Simulation summary

Formula	Symmetry	Method	Isochoric specific heat at 298 K [J/(g K)]
Ca4GeN4	P21/c, no. 14	r²SCAN	0.626
clinopyroxene ZnSiO3	C2/c	r²SCAN	0.593
Sr2TeI2	P-3m1	r2SCAN+rVV10	0.220
Ca5Sn2P6	Pbam, no. 55	r²SCAN	0.480
BaSrMnO4	I4mm, no. 107	r2SCAN+U	0.421
Mo(PO4)F	C2/m, no. 12	r2SCAN+U	0.561
ZnNiP2O7	P-1, no. 2	r2SCAN+U	0.602
Ca2Mo3O8	P-1, no. 2	r2SCAN+U	0.504
RbK2TlI4	P2/m	r2SCAN+rVV10	0.225
wurtzite ZnS	P63mc	r²SCAN	0.462
Ba2SiO4	P21/m	r²SCAN	0.363
lead(II) selenide	Cm, no. 8	r2SCAN+rVV10	0.171
AgCuZnSiTe4	I-4, no. 82	r2SCAN+rVV10	0.245
wurtz-stannite Cu2MgSiS4	-	r²SCAN	0.564
tetragonal potassium azide	-	r²SCAN	0.888
t-sodium thiophosphate	-	r²SCAN	0.778
LiBaSb	P63/mmc, no. 194	r2SCAN+rVV10	0.264
Ba2BeP2	Ibam	r2SCAN+rVV10	0.327
CuNiP2O7	C2, no. 5	r2SCAN+U	0.610
LiNbO3-type FeScO3	R3c, no. 161	r2SCAN+U	0.643
B1 calcium telluride	-	r2SCAN+rVV10	0.287
Zn5Al2S8	I-4m2, no. 119	r²SCAN	0.516
MgAl2Te2Se2	P1, no. 1	r2SCAN+rVV10	0.325
SrAgO2	C2/m, no. 12	r²SCAN	0.379
ordered Hf0.5Ti0.5S2	P2/m, no. 10	r2SCAN+rVV10	0.378
barium iodide	P-62m, no. 189	r2SCAN+rVV10	0.189
BaGaAlSe4	P4/nbm	r2SCAN+rVV10	0.297
Th2N2S	P-3m1, no. 164	r²SCAN	0.201
β-magnesium orthosilicate	-	r²SCAN	0.818
Rb2LiPO4	Cmc21, no. 36	r²SCAN	0.533
Gd5V2O12	C2	r2SCAN+U	0.346
BaBe2Si2O7	Pmn21	r²SCAN	0.562